Relaxed structures from a DFT study of these cases:
- an O vacancy with added 2 H near the interface of amorphous HfO2 on amorphous Al2O3
- an O vacancy near the interface of amorphous HfO2 on amorphous Al2O3

They can include metastable forms and reference structures, such as a clean host or a free molecule. Learned potentials proposed many of the starting structures, and made any amorphous part.

A periodic cell (Al52H2Hf40O157, charge +1, net moment 1 μB), relaxed in r2SCAN:
251
Lattice="11 0 0 0 11 0 0 0 23.3476" pbc="T T T"
Al 3.308 7.188 0.01
O 0.752 4.549 0.133
Hf 0.052 6.597 0.199
Hf 1.194 9.533 0.346
Hf 4.68 2.319 0.436
O 2.414 0.202 0.534
O 9.665 3.117 0.501
O 3.755 5.474 0.506
O 7.148 7.285 0.639
Hf 8.178 1.861 0.791
Hf 8.093 8.98 1.042
Hf 4.526 10.011 0.963
O 10.094 8.289 1.104
O 1.744 7.625 1.159
O 4.431 7.841 1.317
O 8.611 0.011 1.477
O 7.484 4.98 1.58
O 0.972 1.961 1.656
Hf 5.362 5.835 1.831
O 6.336 9.848 1.761
O 5.061 3.775 1.947
O 4.415 1.167 2.005
O 10.202 5.702 2.003
Hf 0.068 3.8 2.123
O 0.883 9.873 2.36
O 7.08 1.781 2.622
O 3.437 9.949 2.634
Hf 2.332 0.734 2.733
O 1.662 4.412 2.996
Hf 2.906 8.009 3.058
Hf 10.672 8.296 3.119
O 8.457 9.027 3.134
Hf 8.433 5.277 3.32
O 3.919 6.289 3.311
Hf 7.399 10.894 3.336
O 9.546 3.501 3.516
O 6.597 6.462 3.479
Hf 5.285 2.626 3.642
O 1.201 7.16 3.701
O 3.469 1.828 4.116
O 9.423 6.967 4.184
O 7.078 3.979 4.325
O 1.238 0.877 4.42
O 8.959 0.559 4.485
O 4.493 4.212 4.59
Hf 2.592 5.16 4.558
Hf 7.455 7.946 4.708
O 6.341 9.75 4.676
O 3.205 8.543 4.942
Hf 8.373 2.516 5.026
O 10.787 9.135 4.958
O 6.443 1.576 5.16
Hf 10.757 0.091 5.447
O 1.88 3.516 5.529
Hf 5.713 5.545 5.59
O 7.736 6.05 5.728
O 5.742 7.579 5.826
O 1.33 6.027 6.039
Hf 4.643 9.288 5.994
O 4.181 0.274 6.064
Hf 2.621 1.634 6.053
O 10.042 5.094 6.1
Hf 10.552 7.182 6.073
O 10.282 2.08 6.188
O 8.558 8.618 6.205
O 3.806 5.852 6.403
O 1.431 0.019 6.79
O 8.083 3.178 6.883
O 4.316 2.831 7.022
Hf 0.622 4.13 6.976
Hf 5.646 1.259 7.186
O 0.949 8.166 7.331
Hf 8.391 5.122 7.433
O 9.911 10.602 7.373
O 6.237 5.011 7.499
O 7.735 0.829 7.558
Hf 2.624 6.881 7.628
Hf 7.934 9.836 7.583
O 5.897 10.091 7.647
O 1.606 2.444 7.805
O 9.587 6.936 7.842
O 3.708 8.658 7.837
Hf 9.441 1.798 8.064
Hf 0.68 9.919 8.299
O 10.022 3.817 8.376
O 1.412 5.368 8.417
O 3.925 0.755 8.627
Hf 4.843 4.06 8.633
O 6.01 2.399 8.908
O 3.972 5.937 9.213
O 0.019 0.801 9.285
O 8.402 9.235 9.381
Hf 4.368 9.887 9.389
Hf 2.286 1.614 9.53
O 8.338 5.513 9.504
O 3.106 3.515 9.719
O 2.146 10.309 9.693
Hf 9.452 7.393 9.83
O 0.004 8.733 9.931
O 8.969 2.185 10.083
O 5.773 8.411 10.106
O 2.201 7.266 10.242
Hf 2.046 5.178 10.299
O 5.998 10.956 10.318
Hf 9.508 4.145 10.415
O 0.562 3.716 10.642
O 5.632 3.97 10.792
Hf 5.704 1.874 10.866
O 10.52 6.046 10.957
Hf 4.326 7.105 10.984
Hf 7.231 9.537 11.074
Hf 10.255 0.795 11.199
O 3.828 1.461 11.196
O 3.673 9.079 11.206
Hf 1.589 8.971 11.326
O 1.388 1.43 11.441
O 8.373 7.8 11.496
O 8.383 0.184 11.886
O 8.304 4.298 12.055
Al 6.541 4.706 12.068
O 6.081 6.421 12.089
O 10.96 10.185 12.18
Al 0.835 3.056 12.264
Al 2.81 1.189 12.645
O 6.527 1.976 12.719
O 10.361 2.15 12.694
Al 10.626 6.211 12.724
O 0.854 7.513 12.938
Al 7.436 7.269 12.967
O 6.817 9.04 13.005
O 0.618 4.751 13.051
O 2.161 10.459 13.167
O 2.239 2.853 13.347
Al 2.517 6.784 13.343
Al 8.174 1.138 13.444
O 4.264 0.632 13.638
O 9.002 6.243 13.554
O 6.632 4.487 13.86
Al 0.354 10.649 13.901
Al 8.409 4.423 14.009
O 3.454 8.171 14.099
Al 5.653 1.496 14.202
H 0.509 8.407 14.169
Al 3.577 10.019 14.263
O 9.591 0.226 14.404
O 8.598 2.668 14.366
O 6.966 0.378 14.607
Al 1.525 4.088 14.622
O 4.555 5.707 14.651
Al 6.822 9.606 14.683
O 6.723 7.308 14.773
O 0.845 1.111 14.9
Al 10.233 2.089 14.938
H 3.6 5.569 14.899
O 0.363 9.112 14.876
O 2.134 5.819 14.988
Al 4.859 7.537 15.048
O 10.815 3.841 15.269
Al 5.616 4.453 15.258
O 5.153 9.449 15.302
O 5.316 2.689 15.506
O 8.251 9.167 15.651
O 8.399 5.126 15.817
O 3.12 10.852 15.775
Al 8.182 7.321 15.922
Al 2.192 1.351 16.023
O 2.374 3.194 15.953
O 9.946 7.052 16.207
Al 9.162 10.69 16.203
Al 10.228 5.157 16.42
O 9.805 1.458 16.538
Al 0.04 8.413 16.501
O 4.231 7.285 16.689
Al 2.319 6.28 16.813
O 5.893 4.884 16.967
Al 4.321 10.294 17.029
O 1.605 7.9 17.165
Al 5.562 2.322 17.3
O 0.75 5.484 17.271
O 10.41 9.883 17.3
Al 7.667 4.713 17.432
O 5.383 0.634 17.545
O 7.259 2.889 17.526
O 7.325 7.129 17.491
O 8.022 0.123 17.586
O 2.543 1.561 17.721
Al 8.61 1.796 17.692
Al 2.534 3.389 17.758
Al 5.569 7.58 17.812
O 3.2 5.141 17.876
O 9.586 4.433 17.97
O 5.494 9.287 17.98
O 2.931 10.087 18.188
O 4.418 3.144 18.451
Al 4.896 4.954 18.498
Al 6.756 10.396 18.594
Al 2.086 8.68 18.673
O 1.153 3.544 18.91
Al 0.186 5.061 18.991
Al 10.64 10.452 19.051
Al 2.673 0.532 19.243
O 7.633 5.192 19.16
O 5.255 6.581 19.185
O 9.225 2.143 19.264
Al 7.985 7.062 19.275
O 7.592 8.969 19.422
O 0.837 0.658 19.472
O 9.699 6.976 19.462
O 0.57 9.029 19.505
Al 8.832 3.929 19.684
O 1.119 6.319 19.89
O 3.006 7.994 19.971
O 6.703 0.5 20.094
Al 0.95 2.314 20.169
O 2.709 2.014 20.289
O 5.342 4.459 20.297
O 9.451 10.801 20.308
Al 3.942 3.228 20.412
Al 10.988 7.619 20.399
O 3.778 10.69 20.517
Al 8.27 1.324 20.561
O 10.312 4.331 20.56
Al 2.674 6.359 20.766
O 7.847 3.097 20.923
Al 5.722 6.141 20.987
O 7.228 7.09 20.972
O 2.953 4.574 21.096
Al 7.237 8.834 21.143
Al 3.971 8.942 21.147
Al 5.277 0.359 21.254
O 5.051 2.282 21.433
O 5.651 9.442 21.541
Al 6.368 3.538 21.662
O 4.312 7.012 21.706
O 0.454 2.44 21.888
O 0.085 8.141 22.107
Al 9.592 10.63 22.052
O 8.526 1.017 22.304
Al 10.384 3.909 22.349
O 6.404 5.16 22.412
O 1.928 6.388 22.407
O 8.402 9.347 22.387
O 9.441 5.583 22.712
O 3.118 9.007 22.785
O 0.106 10.979 22.842
Al 2.499 4.598 22.883
O 5.16 0.433 23.032
O 2.814 2.833 23.208
Al 1.337 1.58 23.259
O 6.616 2.75 23.303
Al 7.79 5.761 23.344

A periodic cell (Al52H2Hf40O157, charge +1, net moment 1 μB), relaxed in r2SCAN:
251
Lattice="11 0 0 0 11 0 0 0 23.3476" pbc="T T T"
Al 3.306 7.173 0.018
O 0.756 4.53 0.137
Hf 0.056 6.569 0.237
Hf 1.201 9.509 0.333
Hf 4.686 2.31 0.441
O 2.431 0.175 0.54
O 9.674 3.099 0.501
O 3.755 5.46 0.514
O 7.129 7.274 0.636
Hf 8.184 1.849 0.81
Hf 4.513 9.994 0.982
O 10.066 8.245 1.136
Hf 8.08 8.962 1.077
O 1.758 7.615 1.16
O 4.428 7.833 1.322
O 8.604 10.99 1.482
O 7.49 4.977 1.584
O 0.972 1.93 1.661
Hf 5.371 5.817 1.817
O 6.32 9.835 1.789
O 5.07 3.756 1.937
O 4.41 1.155 2.014
O 10.194 5.648 2.005
Hf 0.063 3.764 2.122
O 0.878 9.879 2.344
O 7.078 1.767 2.623
Hf 2.329 0.711 2.741
O 3.442 9.925 2.679
O 1.671 4.387 2.967
Hf 2.904 7.98 3.074
Hf 10.664 8.344 3.135
O 8.439 9.029 3.159
Hf 8.445 5.262 3.327
O 3.917 6.26 3.298
Hf 7.372 10.884 3.36
O 9.54 3.473 3.515
O 6.591 6.444 3.484
Hf 5.274 2.591 3.629
O 1.172 7.182 3.663
O 3.461 1.801 4.125
O 9.425 6.963 4.167
O 7.074 3.962 4.326
O 1.232 0.85 4.423
O 8.948 0.541 4.478
Hf 2.607 5.098 4.534
O 4.502 4.179 4.562
Hf 7.456 7.922 4.718
O 6.331 9.726 4.706
Hf 8.37 2.495 5.017
O 3.195 8.434 5.001
O 10.769 9.141 4.978
O 6.429 1.535 5.13
Hf 10.744 0.094 5.461
O 1.866 3.479 5.52
Hf 5.743 5.511 5.547
O 7.762 6.023 5.709
O 5.75 7.545 5.844
O 1.326 6.013 5.962
Hf 4.642 9.253 6.002
O 4.156 0.229 6.062
Hf 2.605 1.606 6.065
O 10.04 5.072 6.105
Hf 10.525 7.163 6.069
O 10.266 2.075 6.16
O 8.561 8.592 6.213
O 3.82 5.774 6.361
O 1.398 0.004 6.805
O 8.074 3.155 6.877
O 4.309 2.806 6.965
Hf 0.61 4.109 6.967
Hf 5.623 1.228 7.154
O 0.924 8.157 7.299
O 9.877 10.6 7.387
O 7.694 0.794 7.493
O 6.255 5.01 7.471
Hf 8.4 5.088 7.46
Hf 2.624 6.876 7.487
Hf 7.91 9.807 7.582
O 5.863 10.062 7.671
O 1.581 2.423 7.801
O 9.568 6.909 7.841
O 3.677 8.644 7.839
Hf 9.393 1.778 8.046
O 1.406 5.417 8.349
Hf 0.63 9.891 8.309
O 10.047 3.78 8.384
O 3.87 0.764 8.633
Hf 4.823 4.071 8.557
O 5.967 2.389 8.86
O 3.905 5.97 9.125
O 10.959 0.804 9.322
O 8.37 9.197 9.378
Hf 4.303 9.901 9.379
O 8.367 5.441 9.519
Hf 2.206 1.635 9.561
O 3.147 3.5 9.63
O 2.091 10.323 9.688
Hf 9.427 7.301 9.839
O 10.99 8.667 9.902
O 8.798 2.167 9.959
O 5.729 8.377 10.147
Hf 2.078 5.175 10.209
O 5.906 10.934 10.34
O 2.157 7.232 10.414
O 0.709 3.711 10.528
Hf 9.553 4.008 10.477
O 5.621 4.005 10.726
Hf 5.628 1.877 10.785
Hf 4.213 7.139 10.92
O 10.531 6.004 10.969
Hf 7.197 9.526 11.051
Hf 10.176 0.797 11.216
O 3.748 1.509 11.186
O 3.609 9.099 11.202
Hf 1.529 8.987 11.341
O 1.303 1.428 11.526
O 8.293 7.74 11.464
O 8.252 0.243 11.777
O 10.129 2.592 12.123
O 8.283 4.41 12.063
Al 6.548 4.522 12.086
O 10.973 10.165 12.104
Al 0.832 3.12 12.207
O 6.03 6.364 12.27
O 6.486 2.179 12.64
Al 2.778 1.215 12.661
Al 10.658 6.201 12.727
O 0.721 7.628 12.947
Al 7.537 7.308 13.028
O 6.885 9.061 13.022
O 0.613 4.749 13.066
H 5.457 6.189 13.093
O 2.16 10.508 13.187
Al 8.181 1.319 13.307
O 2.199 2.862 13.355
O 4.299 0.667 13.592
O 9.046 6.29 13.58
Al 3.018 6.563 13.59
O 9.789 0.63 13.842
H 0.486 8.218 13.757
O 6.612 4.508 13.901
Al 0.369 10.676 13.874
Al 8.401 4.516 14.018
Al 5.651 1.605 14.145
O 3.546 8.255 14.128
O 8.659 2.785 14.308
Al 3.595 10.072 14.256
O 4.591 5.942 14.442
O 7.02 0.514 14.49
Al 1.532 4.101 14.644
Al 6.883 9.752 14.65
O 6.816 7.338 14.79
O 0.235 9.247 14.883
O 0.842 1.141 14.978
Al 10.221 2.083 14.967
O 2.104 5.816 15.018
Al 4.952 7.653 15.107
Al 5.458 4.596 15.207
O 10.842 3.809 15.335
O 5.255 9.537 15.342
O 5.247 2.779 15.448
O 8.289 9.251 15.635
O 8.431 5.188 15.825
O 3.171 10.901 15.77
Al 8.233 7.333 15.945
Al 2.217 1.376 16.044
O 2.413 3.213 15.97
O 9.989 7.084 16.225
O 9.615 1.263 16.414
Al 10.255 5.179 16.438
Al 0.118 8.45 16.416
Al 9.14 10.523 16.515
O 4.325 7.325 16.712
Al 2.321 6.263 16.783
O 5.875 4.931 16.921
Al 4.351 10.335 17.034
O 1.649 7.903 17.148
Al 5.523 2.372 17.229
O 0.764 5.486 17.306
O 7.241 2.895 17.436
Al 7.655 4.704 17.383
O 5.379 0.693 17.517
O 7.363 7.204 17.511
O 10.429 9.789 17.466
O 7.987 0.07 17.742
O 2.552 1.578 17.744
Al 8.532 1.757 17.666
Al 2.557 3.414 17.769
O 3.217 5.181 17.895
Al 5.613 7.629 17.86
O 9.603 4.411 17.962
O 5.474 9.332 18.058
O 2.935 10.095 18.179
O 4.429 3.18 18.438
Al 4.916 4.99 18.49
Al 2.123 8.662 18.668
Al 6.736 10.361 18.734
O 1.186 3.545 18.934
Al 0.204 5.049 19.008
O 7.636 5.179 19.112
Al 2.698 0.528 19.248
O 9.182 2.124 19.214
O 5.319 6.593 19.21
Al 10.706 10.408 19.17
Al 7.995 7.042 19.304
O 0.864 0.661 19.507
O 9.704 6.981 19.516
O 7.572 8.934 19.505
O 0.661 9.012 19.608
Al 8.84 3.916 19.651
O 1.125 6.298 19.921
O 3.06 7.955 19.948
O 6.7 0.499 20.158
Al 1.001 2.317 20.193
O 2.753 2.003 20.301
O 5.368 4.454 20.297
Al 3.975 3.23 20.408
Al 0.011 7.598 20.445
O 9.469 10.796 20.353
O 3.799 10.668 20.522
Al 8.285 1.32 20.571
O 10.312 4.303 20.553
Al 2.689 6.34 20.772
O 7.867 3.099 20.919
Al 5.728 6.119 21.014
O 7.259 7.031 21.026
O 2.976 4.559 21.106
Al 3.984 8.916 21.15
Al 7.237 8.773 21.223
Al 5.273 0.35 21.291
O 5.061 2.279 21.452
O 5.654 9.413 21.581
Al 6.388 3.52 21.676
O 4.32 6.994 21.722
O 0.472 2.431 21.896
Al 9.582 10.629 22.101
O 0.094 8.13 22.155
O 8.528 1.02 22.319
Al 10.387 3.897 22.348
O 6.388 5.132 22.445
O 1.933 6.369 22.413
O 8.408 9.334 22.427
O 9.448 5.57 22.716
O 3.116 8.989 22.779
Al 2.504 4.58 22.89
O 0.113 10.975 22.859
O 5.163 0.418 23.058
O 2.818 2.815 23.221
Al 1.346 1.558 23.269
O 6.631 2.728 23.311
Al 7.793 5.755 23.341

A periodic cell (Al52H2Hf40O157, charge +1, net moment 1 μB), relaxed in r2SCAN:
251
Lattice="11 0 0 0 11 0 0 0 23.3476" pbc="T T T"
Al 3.348 7.158 0.023
O 0.791 4.509 0.146
Hf 0.09 6.547 0.264
Hf 1.236 9.495 0.32
Hf 4.729 2.271 0.434
O 2.463 0.16 0.523
O 9.702 3.076 0.499
O 3.796 5.447 0.523
O 7.147 7.241 0.627
Hf 8.204 1.836 0.803
Hf 4.539 9.981 0.987
O 10.071 8.212 1.15
Hf 8.091 8.931 1.066
O 1.788 7.612 1.164
O 4.458 7.82 1.333
O 8.626 10.972 1.456
O 7.512 4.96 1.59
O 1.01 1.923 1.658
Hf 5.402 5.803 1.828
O 6.344 9.81 1.794
O 5.093 3.735 1.933
O 4.441 1.123 2.009
O 10.207 5.613 2.005
Hf 0.085 3.745 2.136
O 0.891 9.894 2.32
O 7.094 1.756 2.612
Hf 2.351 0.703 2.742
O 3.453 9.913 2.678
O 1.682 4.398 2.982
Hf 2.924 7.972 3.083
Hf 10.675 8.392 3.14
O 8.466 9.039 3.155
Hf 8.476 5.265 3.333
O 3.941 6.257 3.316
Hf 7.403 10.88 3.348
O 9.561 3.467 3.528
O 6.616 6.453 3.477
Hf 5.295 2.589 3.632
O 1.173 7.212 3.665
O 3.475 1.808 4.117
O 9.452 6.979 4.157
O 7.096 3.968 4.322
O 1.25 0.855 4.419
O 8.963 0.553 4.485
O 4.523 4.178 4.567
Hf 2.631 5.096 4.551
Hf 7.481 7.935 4.715
O 6.358 9.748 4.705
Hf 8.383 2.505 5.034
O 3.218 8.44 5.005
O 10.789 9.175 4.986
O 6.442 1.562 5.148
Hf 10.762 0.128 5.476
O 1.875 3.49 5.533
Hf 5.758 5.531 5.531
O 7.783 6.039 5.689
O 5.77 7.565 5.839
O 1.364 6.04 5.971
Hf 4.66 9.277 6.003
O 4.165 0.251 6.067
Hf 2.622 1.625 6.073
O 10.076 5.098 6.1
Hf 10.567 7.186 6.056
O 10.287 2.098 6.174
O 8.579 8.622 6.201
O 3.848 5.774 6.389
O 1.413 0.037 6.819
O 8.114 3.191 6.885
O 4.305 2.817 6.958
Hf 0.636 4.141 6.988
Hf 5.635 1.253 7.168
O 0.952 8.186 7.3
O 6.282 5.011 7.438
Hf 8.421 5.125 7.443
O 9.895 10.633 7.404
O 7.716 0.846 7.486
Hf 2.654 6.911 7.509
Hf 7.915 9.859 7.547
O 5.876 10.112 7.66
O 1.593 2.449 7.828
O 9.589 6.94 7.819
O 3.694 8.686 7.831
Hf 9.412 1.826 8.07
Hf 0.636 9.912 8.315
O 10.072 3.837 8.41
O 1.469 5.426 8.353
Hf 4.841 4.102 8.525
O 3.864 0.8 8.656
O 5.966 2.423 8.866
O 4.005 5.996 9.144
O 10.975 0.848 9.355
O 8.332 9.263 9.353
Hf 4.29 9.921 9.404
O 8.319 5.502 9.491
Hf 2.22 1.637 9.569
O 3.179 3.501 9.64
O 2.091 10.351 9.709
Hf 9.352 7.386 9.8
O 10.965 8.701 9.884
O 8.802 2.233 9.962
O 5.702 8.457 10.086
Hf 2.207 5.225 10.201
O 5.867 0.005 10.343
O 2.206 7.284 10.294
Hf 9.532 4.11 10.488
O 0.709 3.932 10.615
O 5.606 4.035 10.736
Hf 5.578 1.948 10.814
O 10.389 6.144 10.981
Hf 4.299 7.173 10.984
Hf 7.169 9.608 11.04
Hf 10.152 0.848 11.242
O 3.707 1.535 11.262
Hf 1.508 8.975 11.333
O 3.61 9.124 11.251
O 8.28 7.86 11.481
O 1.266 1.519 11.586
O 8.242 0.266 11.764
Al 6.478 4.792 12.013
O 10.088 2.683 12.084
O 8.223 4.529 12.056
O 5.982 6.494 12.112
O 10.946 10.167 12.09
Al 0.769 3.206 12.201
Al 2.702 1.255 12.718
O 6.458 2.066 12.663
Al 10.423 6.507 12.697
O 0.82 7.593 12.916
Al 7.328 7.381 12.964
O 6.74 9.131 12.991
O 0.124 4.873 13.098
O 2.1 10.486 13.21
Al 8.125 1.327 13.307
O 2.136 3.095 13.339
Al 2.381 6.834 13.485
H 4.302 5.65 13.63
O 8.858 6.486 13.64
O 4.165 0.73 13.711
O 9.809 0.726 13.727
O 6.53 4.517 13.827
Al 8.3 4.544 13.947
Al 0.316 10.67 13.855
H 10.808 4.519 13.98
O 3.384 8.213 14.149
Al 5.629 1.541 14.167
O 8.666 2.83 14.288
Al 3.526 10.054 14.283
O 7.013 0.474 14.518
O 4.474 5.752 14.602
Al 6.815 9.707 14.67
Al 1.723 4.054 14.816
O 6.647 7.344 14.762
O 0.915 1.232 14.862
Al 10.24 2.09 14.911
O 1.989 5.83 15.019
Al 4.825 7.587 15.045
Al 5.532 4.485 15.244
O 10.843 9.647 15.222
O 10.939 3.829 15.3
O 5.139 9.514 15.283
O 5.306 2.718 15.474
O 8.237 9.164 15.579
O 8.445 5.158 15.76
Al 8.226 7.272 15.787
O 3.059 10.783 15.828
O 2.545 3.134 16.035
Al 2.197 1.297 16.083
O 10.012 7.056 16.165
Al 9.342 10.401 16.341
O 9.724 1.217 16.35
Al 10.289 5.213 16.441
Al 0.077 8.443 16.502
O 4.274 7.257 16.688
Al 2.368 6.271 16.81
O 5.914 4.882 16.93
Al 4.339 10.264 17.033
Al 5.584 2.303 17.246
O 1.646 7.91 17.151
O 0.795 5.486 17.325
O 7.303 2.838 17.404
Al 7.706 4.676 17.361
O 7.412 7.1 17.432
O 5.375 0.628 17.474
Al 8.583 1.65 17.586
O 10.357 9.671 17.633
O 8.038 10.984 17.572
O 2.522 1.512 17.78
Al 2.619 3.343 17.839
Al 5.657 7.541 17.776
O 9.623 4.384 17.91
O 3.247 5.128 17.9
O 5.541 9.252 17.96
O 2.979 10.044 18.233
O 4.469 3.117 18.44
Al 4.952 4.936 18.497
Al 6.825 10.287 18.623
Al 2.133 8.629 18.702
O 1.198 3.52 18.933
Al 0.219 5.039 19.02
O 7.673 5.124 19.099
O 9.207 2.049 19.153
O 5.366 6.555 19.169
Al 8.052 6.992 19.247
Al 10.713 10.354 19.238
Al 2.71 0.479 19.291
O 7.651 8.88 19.436
O 9.774 6.891 19.48
O 0.878 0.613 19.564
Al 8.863 3.837 19.606
O 0.707 8.976 19.686
O 1.166 6.254 19.949
O 3.105 7.905 19.944
O 6.735 0.43 20.074
Al 1.011 2.291 20.197
O 2.771 1.989 20.297
O 5.387 4.426 20.29
Al 4.006 3.195 20.437
O 9.47 10.761 20.391
Al 8.301 1.265 20.53
O 10.32 4.239 20.534
Al 0.038 7.542 20.467
O 3.816 10.642 20.552
Al 2.735 6.306 20.788
O 7.875 3.031 20.859
Al 5.785 6.1 20.986
O 7.314 7.009 20.975
O 3.012 4.528 21.125
Al 4.028 8.879 21.142
Al 7.297 8.751 21.159
Al 5.332 0.295 21.262
O 5.111 2.231 21.435
O 5.709 9.38 21.517
Al 6.43 3.488 21.654
O 4.374 6.963 21.718
O 0.506 2.415 21.905
Al 9.578 10.625 22.14
O 0.108 8.083 22.174
O 8.51 1.008 22.306
Al 10.419 3.879 22.348
O 6.459 5.106 22.402
O 1.979 6.35 22.428
O 8.422 9.304 22.421
O 9.489 5.544 22.713
O 3.164 8.964 22.775
Al 2.542 4.562 22.907
O 0.124 10.955 22.869
O 5.22 0.376 23.042
O 2.864 2.795 23.222
Al 1.383 1.547 23.27
O 6.658 2.727 23.303
Al 7.831 5.723 23.342
